{"compound": "Ga2B5N6P", "space_group": "R3m, no. 160", "method": "PBEsol", "lowest optical phonon at the zone centre (negative if imaginary) [cm⁻¹]": 85.41}
{"compound": "K2PbI4", "space_group": "C2/m, no. 12", "method": "HSE06", "lowest optical phonon at the zone centre (negative if imaginary) [cm⁻¹]": 32.60}